Calculated properties

crystal & theory & oxygen coverage [ML] \\
\hline
oxygen on Rh(111), after 6 L of O2 at 450 K & kinetic Monte Carlo on BEEF-vdW (Quantum ESPRESSO) & 0.36 \\